Calculated properties

At the LDA on r2SCAN+rVV10 geometries level, a freestanding (101)-oriented tetragonal Hf0.5Zr0.5O2 (P42/nmc) thin film with a thickness of 6 cation layers (indexed on a 3.6 × 3.6 × 5.2 Å cell, Hf and Zr in alternate planes, 1×2 cell, bare, doped with 1 Si for Hf per 90 Å² cell, dopants in the middle layers) (remark: not checked against measurements; its sign can depend on which middle layer the dopants took) shows a dopant-induced change in the vacuum energy difference across the slab (surface with higher E_vac before doping minus the opposite surface) of -0.02 eV. At the PBEsol on r2SCAN+rVV10 geometries level, a free-standing (001) slab of polar orthorhombic (Pca21) ZrO2 with 6 cation layers (1 Hf_Zr per 1×2 surface cell (53 Å²) in cation layer 1 from the P+ surface, 2 × (OH⁻ on P+, H⁺ on P−) adsorbed per cell, polar axis ∥ [001]) (remark: not checked against measurements; sensitive to the arrangement of H) shows a doping-induced shift of the vacuum level at the positive polar face relative to that at the negative polar face of 0.05 eV. According to r2SCAN on r2SCAN+rVV10 geometries, a free-standing (101) film of 6 cation layers cut from tetragonal (P42/nmc) HfO2 (indexed on a 3.6 × 3.6 × 5.2 Å cell, with 2 H2O taken up on each face, doped with 2 Gd for Hf and 1 O vacancy per 45 Å² cell, dopants in the outermost cation layer at the face with the lower vacuum level before doping) (remark: not checked against measurements; includes the doped film's leaving its phase; sensitive to the arrangement of H) has a dopant-induced change in the vacuum energy difference across the slab (surface with higher E_vac before doping minus the opposite surface) of 3.19 eV. According to r2SCAN+rVV10, a free-standing (-111) film of 6 cation layers cut from monoclinic (P21/c) Hf0.5Zr0.5O2 (Hf and Zr in alternate planes, with 2 H2O taken up on each face, doped with 2 Gd for Hf and 1 O vacancy per 44 Å² cell, dopants in the second cation layer at the face with the higher vacuum level before doping) (remark: not checked against measurements; sensitive to the arrangement of H) has a dopant-induced change in the vacuum energy difference across the slab (surface with higher E_vac before doping minus the opposite surface) of -0.43 eV. At the r2SCAN on r2SCAN+rVV10 geometries level, an m-ZrO2 (-111) slab in vacuum (P21/c, 6 cation layers) (each face with 2 H2O taken up, 2 Y-for-Zr substitution plus 1 O vacancy per 44 Å² cell, subsurface dopants in the second cation layer) (remark: not checked against measurements; sensitive to the arrangement of H) shows a vacuum-level step change ΔΔE_vac (doped minus undoped, dopant side minus opposite side) of -0.39 eV. According to LDA on r2SCAN+rVV10 geometries, a free-standing (001) slab of polar orthorhombic (Pca21) ZrO2 with 6 cation layers (polar axis c, 1×2 cell, with 2 × (OH⁻ added on the positive face and H⁺ added on the negative face), doped with 1 N for O and 1 F for O per 53 Å² cell, dopants in the middle layers) (remark: not checked against measurements; sensitive to the arrangement of H; its sign can depend on which middle layer the dopants took) has a doping-induced shift of the vacuum level at the positive polar face relative to that at the negative polar face of -0.12 eV. According to r2SCAN+rVV10, a freestanding (101)-oriented tetragonal ZrO2 (P42/nmc) thin film with a thickness of 6 cation layers (indexed on a 3.6 × 3.6 × 5.2 Å cell, with 2 H2O taken up on each face, doped with 2 La for Zr and 1 O vacancy per 45 Å² cell, dopants in the second cation layer) (remark: not checked against measurements; includes a lasting rearrangement of the host; sensitive to the arrangement of H) has a vacuum-level step change ΔΔE_vac (doped minus undoped, dopant side minus opposite side) of -0.70 eV.